r2SCAN+rVV10 gives H2 adsorbed on β-Si3N4(0001) with 6.0 OH and 6.0 NH per nm², carrying the product of O-H* + MoO2Br2 → O-MoO2Br* + HBr (1.50 nm² of surface per supercell) (remark: the reference surface relaxed to a lower form; the slab has a lower form) an adsorption-induced change in cell dipole moment, positive with the positive end outward of 0.05 e Å, a ZPVE contribution to the adsorption energy of 0.07 eV and an entropy change on adsorption (harmonic approximation, 250 °C, 1 bar) of -78 J/(mol K). r2SCAN+rVV10 predicts that SiHCl3 adsorbed on dried amorphous SiO2, with strained, exposed Si and 1.4 free OH per nm² (1.45 nm² cell) (remark: one patch of a glass that a learned potential made; the slab has a lower form) has an adsorption-induced change in cell dipole moment, positive with the positive end outward of 0.08 e Å, a ZPVE contribution to the adsorption energy of 0.01 eV and an entropy change on adsorption (harmonic approximation, 250 °C, 1 bar) of -152 J/(mol K). r2SCAN+rVV10 predicts that tetrakis(tert-butoxo)hafnium adsorbed on non-crystalline HfO2 with 6.7 surface OH groups per square nanometer (2.39 nm² of surface per supercell) (remark: one patch of a glass that a learned potential made) has an adsorption-induced change in cell dipole moment, positive with the positive end outward of 0.34 e Å, a ZPVE contribution to the adsorption energy of 0.18 eV and an entropy change on adsorption (harmonic approximation, 250 °C, 1 bar) of -336 J/(mol K). r2SCAN+rVV10 predicts that bis(ethylcyclopentadienyl)ruthenium adsorbed on 0.25 ML O(hcp)/Ru(0001) in the (2×2) phase (1.01 nm² of surface per supercell) (remark: crowded by its periodic images) has an adsorption-induced change in cell dipole moment, positive with the positive end outward of 0.68 e Å, a work function change upon adsorption of -1.21 eV, a ZPVE contribution to the adsorption energy of -0.03 eV and an entropy change on adsorption (harmonic approximation, 250 °C, 1 bar) of -191 J/(mol K). r2SCAN+rVV10 gives bis(acetylacetonato)dicarbonylruthenium adsorbed on amorphous WO3 slab with a surface OH density of 4.1 per nm², modeling the native oxide on tungsten (1.46 nm² of surface per supercell) (remark: one patch of a glass that a learned potential made) an adsorption-induced change in cell dipole moment, positive with the positive end outward of 0.21 e Å, a ZPVE contribution to the adsorption energy of 0.03 eV and an entropy change on adsorption (harmonic approximation, 250 °C, 1 bar) of -239 J/(mol K). r2SCAN+rVV10 gives RuO4 adsorbed on 4H-SiC(0001) slab with every top-layer silicon atom terminated by one OH group (0.98 nm² of surface per supercell) (remark: an electron probably moves on adsorption; on the hexagonally stacked one of this polytype's two terraces) an adsorption-induced change in cell dipole moment, positive with the positive end outward of -0.02 e Å, a ZPVE contribution to the adsorption energy of 0.01 eV and an entropy change on adsorption (harmonic approximation, 250 °C, 1 bar) of -137 J/(mol K). r2SCAN+rVV10 gives (diethylamino)trimethylsilane adsorbed on non-crystalline Al2O3 with 7.2 surface OH groups per square nanometer (1.11 nm² of surface per supercell) (remark: one patch of a glass that a learned potential made; the slab has a lower form) an adsorption-induced change in cell dipole moment, positive with the positive end outward of 0.27 e Å, a ZPVE contribution to the adsorption energy of 0.05 eV and an entropy change on adsorption (harmonic approximation, 250 °C, 1 bar) of -208 J/(mol K). r2SCAN+rVV10 predicts that trimethylamine adsorbed on clean (110) surface of molybdenum (1.12 nm² of surface per supercell) has an adsorption-induced change in cell dipole moment, positive with the positive end outward of 0.63 e Å, a work function change upon adsorption of -1.03 eV, a ZPVE contribution to the adsorption energy of 0.04 eV and an entropy change on adsorption (harmonic approximation, 250 °C, 1 bar) of -162 J/(mol K). r2SCAN+rVV10 predicts that H2O adsorbed on a full inhibitor layer of trichloro(propyl)silane (bound by Si(nPr)Cl3 → SiC3H7Cl2* + Cl*; 2.0 per nm²) on clean (111) surface of copper (1.48 nm² of surface per supercell) (remark: includes a rearrangement of the surface) has an adsorption-induced change in cell dipole moment, positive with the positive end outward of 0.02 e Å, a work function change upon adsorption of -0.02 eV, a ZPVE contribution to the adsorption energy of 0.10 eV and an entropy change on adsorption (harmonic approximation, 250 °C, 1 bar) of -147 J/(mol K). r2SCAN+rVV10 gives Mo(CO)6 adsorbed on dimerized Si(100)-(2×1) surface saturated with one H atom per dimer atom (1.18 nm² of surface per supercell) an adsorption-induced change in cell dipole moment, positive with the positive end outward of 0.01 e Å, a ZPVE contribution to the adsorption energy of 0.01 eV and an entropy change on adsorption (harmonic approximation, 250 °C, 1 bar) of -167 J/(mol K). r2SCAN+rVV10 gives bis(ethylcyclopentadienyl)ruthenium adsorbed on hydroxylated m-ZrO2(-111) with 4.5 bridging OH/nm² (1.33 nm² of surface per supercell) an adsorption-induced change in cell dipole moment, positive with the positive end outward of 0.35 e Å, a ZPVE contribution to the adsorption energy of 0.03 eV and an entropy change on adsorption (harmonic approximation, 250 °C, 1 bar) of -188 J/(mol K). r2SCAN+rVV10 predicts that ethanol adsorbed on TiN(111), with a full layer of O in the places of the next N, and H on one O in three (0.93 nm² cell) has an adsorption-induced change in cell dipole moment, positive with the positive end outward of -0.01 e Å, a work function change upon adsorption of 0.01 eV, a ZPVE contribution to the adsorption energy of 0.05 eV and an entropy change on adsorption (harmonic approximation, 250 °C, 1 bar) of -161 J/(mol K). r2SCAN+rVV10 gives RuO4 adsorbed on non-crystalline TiO2 with 4.1 surface OH groups per square nanometer (1.46 nm² of surface per supercell) (remark: one patch of a glass that a learned potential made) an adsorption-induced change in cell dipole moment, positive with the positive end outward of 0.12 e Å, a ZPVE contribution to the adsorption energy of 0.03 eV and an entropy change on adsorption (harmonic approximation, 250 °C, 1 bar) of -156 J/(mol K). r2SCAN+rVV10 gives bis(dimethylamino)dimethylsilane adsorbed on amorphous MoO3, OH coverage 4.1 nm⁻² (native MoOx model) (1.46 nm² of surface per supercell) (remark: an electron probably moves on adsorption; one patch of a glass that a learned potential made; the adsorbed molecule is an ion) an adsorption-induced change in cell dipole moment, positive with the positive end outward of 0.93 e Å, a ZPVE contribution to the adsorption energy of 0.02 eV and an entropy change on adsorption (harmonic approximation, 250 °C, 1 bar) of -187 J/(mol K). r2SCAN+rVV10 predicts that bis(cyclopentadienyl)ruthenium adsorbed on native copper oxide modeled as Cu2O(100) with 5.6 bridging OH nm⁻² (1.43 nm² of surface per supercell) has an adsorption-induced change in cell dipole moment, positive with the positive end outward of 0.38 e Å, a ZPVE contribution to the adsorption energy of 0.02 eV and an entropy change on adsorption (harmonic approximation, 250 °C, 1 bar) of -160 J/(mol K). r2SCAN+rVV10 predicts that TaCl5 adsorbed on clean (110) surface of tungsten (1.13 nm² of surface per supercell) has an adsorption-induced change in cell dipole moment, positive with the positive end outward of -0.31 e Å, a work function change upon adsorption of 0.49 eV, a ZPVE contribution to the adsorption energy of 0.00 eV and an entropy change on adsorption (harmonic approximation, 250 °C, 1 bar) of -186 J/(mol K).